- a-InGaZnO4 (cooling rate 270 K/ps), Ga atom (neighbours O at 1.87, 1.87 and 1.87 Å; H at 1.53 Å; nearest metal Zn at 3.02 Å; 1.53 Å from the defect) at an O vacancy with one H 4.6 Å away (charge +1; as H on metal; the missing O was bonded to 1 In and 3 Zn; the metals nearest to the vacant site are Zn at 1.9 Å, Zn at 2.3 Å, In at 2.6 Å, Zn at 2.9 Å and Ga at 3.2 Å): HSE06 on r2SCAN geometries (remark: such values missed their lab check; a learned potential made the glass; includes a lasting rearrangement of the glass) ⁷¹Ga QCC (C_Q) -30.0 MHz, asymmetry ηQ of the quadrupole coupling tensor 0.16
- amorphous ternary oxide containing gallium and zinc in a mole ratio of 5 to 1, Ga atom (bonded to 4 O; 3.91 Å from the defect) (the lower in coupling of 2 such) at interstitial H (charge -1; as H on metal; nearest metals Ga at 1.6 Å, Ga at 1.7 Å, Ga at 2.8 Å, Ga at 3.0 Å and Ga at 3.1 Å): LAK on r2SCAN geometries (remark: such values missed their lab check; a learned potential made the glass; usually not the lowest form at this charge) ⁷¹Ga QCC (C_Q) 20.5 MHz